| Crystal | Space group | Method | Remark | Result |
|---|---|---|---|---|
| rhombohedral yttrium indium sulfide YInS2 | #160 | r2SCAN and r2SCAN+rVV10 | signs depend on the cell's orientation | electrons' part of the Pockels coefficient (r33) 0.94 pm/V; electrons' part of the Pockels coefficient (r22) -1.51 pm/V; electrons' part of the Pockels coefficient (r13) -0.63 pm/V; electrons' part of the Pockels coefficient (r51) -0.55 pm/V |
| half-Heusler YNiBi | #216 | DFT (r2SCAN) | signs depend on the cell's orientation | electrons' part of the Pockels coefficient (r41) 8.12 pm/V |
| Ba5(BO3)3Cl | C2221 | DFT (r2SCAN) | signs depend on the cell's orientation | electrons' part of the Pockels coefficient (r63) 0.24 pm/V; electrons' part of the Pockels coefficient (r52) 0.24 pm/V; electrons' part of the Pockels coefficient (r41) 0.25 pm/V |
| CaHfGe2O7 | C2 | DFT (r2SCAN) | signs depend on the cell's orientation | electrons' part of the Pockels coefficient (r43) -0.25 pm/V; electrons' part of the Pockels coefficient (r41) 0.20 pm/V; electrons' part of the Pockels coefficient (r32) -0.26 pm/V; electrons' part of the Pockels coefficient (r61) 0.25 pm/V; electrons' part of the Pockels coefficient (r52) 0.20 pm/V; electrons' part of the Pockels coefficient (r22) 0.06 pm/V |
| monoclinic ordered Mg0.5Cd0.5Se | #8 | r2SCAN and r2SCAN+rVV10 | signs depend on the cell's orientation | electrons' part of the Pockels coefficient (r11) 2.07 pm/V; electrons' part of the Pockels coefficient (r42) -1.67 pm/V; electrons' part of the Pockels coefficient (r23) -1.65 pm/V; electrons' part of the Pockels coefficient (r31) -1.14 pm/V; electrons' part of the Pockels coefficient (r53) -1.14 pm/V; electrons' part of the Pockels coefficient (r62) -0.91 pm/V |
| tetragonal ordered AgIn0.5Ga0.5S2 | #82 | DFT (r2SCAN) | signs depend on the cell's orientation | electrons' part of the Pockels coefficient (r41) -1.49 pm/V; electrons' part of the Pockels coefficient (r63) -1.46 pm/V; electrons' part of the Pockels coefficient (r51) 1.18 pm/V; electrons' part of the Pockels coefficient (r13) 1.15 pm/V |
| orthorhombic zinc beryllium sulfide ZnBe2S3 | #43 | DFT (r2SCAN) | signs depend on the cell's orientation | electrons' part of the Pockels coefficient (r13) 0.71 pm/V; electrons' part of the Pockels coefficient (r23) -0.71 pm/V; electrons' part of the Pockels coefficient (r42) -0.72 pm/V; electrons' part of the Pockels coefficient (r51) 0.72 pm/V; electrons' part of the Pockels coefficient (r33) 0.00 pm/V |
| orthorhombic PbB5O7F3 | #36 | DFT (r2SCAN) | signs depend on the cell's orientation | electrons' part of the Pockels coefficient (r51) 1.04 pm/V; electrons' part of the Pockels coefficient (r13) 1.00 pm/V; electrons' part of the Pockels coefficient (r33) -0.70 pm/V; electrons' part of the Pockels coefficient (r42) -0.48 pm/V; electrons' part of the Pockels coefficient (r23) -0.55 pm/V |
| tetragonal AgGaSiSe4 | #82 | r2SCAN and r2SCAN+rVV10 | signs depend on the cell's orientation | electrons' part of the Pockels coefficient (r41) -2.74 pm/V; electrons' part of the Pockels coefficient (r63) -2.73 pm/V; electrons' part of the Pockels coefficient (r13) 0.95 pm/V; electrons' part of the Pockels coefficient (r51) 0.96 pm/V |
| monoclinic yttrium hafnium fluoride YHfF7 | #4 | DFT (r2SCAN) | signs depend on the cell's orientation | electrons' part of the Pockels coefficient (r22) 0.01 pm/V; electrons' part of the Pockels coefficient (r32) 0.02 pm/V; electrons' part of the Pockels coefficient (r12) 0.00 pm/V; electrons' part of the Pockels coefficient (r43) 0.02 pm/V; electrons' part of the Pockels coefficient (r52) 0.03 pm/V; electrons' part of the Pockels coefficient (r61) 0.00 pm/V |
| triclinic Sr2B2S5 | #1 | r2SCAN and r2SCAN+rVV10 | signs depend on the cell's orientation | electrons' part of the Pockels coefficient (r53) -1.63 pm/V; electrons' part of the Pockels coefficient (r31) -1.60 pm/V; electrons' part of the Pockels coefficient (r32) -1.39 pm/V; electrons' part of the Pockels coefficient (r13) 0.00 pm/V; electrons' part of the Pockels coefficient (r43) -1.47 pm/V; electrons' part of the Pockels coefficient (r21) 0.78 pm/V |
| orthorhombic lanthanum tungsten oxide La2WO6 | #19 | DFT (r2SCAN) | signs depend on the cell's orientation | electrons' part of the Pockels coefficient (r41) -0.02 pm/V; electrons' part of the Pockels coefficient (r52) -0.02 pm/V; electrons' part of the Pockels coefficient (r63) -0.02 pm/V |
| tetragonal LiSr4Si4N8F | #104 | DFT (r2SCAN) | signs depend on the cell's orientation | electrons' part of the Pockels coefficient (r13) -0.07 pm/V; electrons' part of the Pockels coefficient (r51) -0.07 pm/V; electrons' part of the Pockels coefficient (r33) 0.06 pm/V |
| hexagonal molybdenum telluride MoTe2 | #187 | r2SCAN and r2SCAN+rVV10 | signs depend on the cell's orientation | electrons' part of the Pockels coefficient (r22) 0.08 pm/V |
| Mo2SeS3 | P3m1 | r2SCAN and r2SCAN+rVV10 | signs depend on the cell's orientation | electrons' part of the Pockels coefficient (r33) -2.54 pm/V; electrons' part of the Pockels coefficient (r51) -0.14 pm/V; electrons' part of the Pockels coefficient (r22) 0.11 pm/V; electrons' part of the Pockels coefficient (r13) -0.06 pm/V |
| berlinite (AlPO4) | - | DFT (r2SCAN) | signs depend on the cell's orientation | electrons' part of the Pockels coefficient (r11) -0.25 pm/V; electrons' part of the Pockels coefficient (r41) 0.00 pm/V |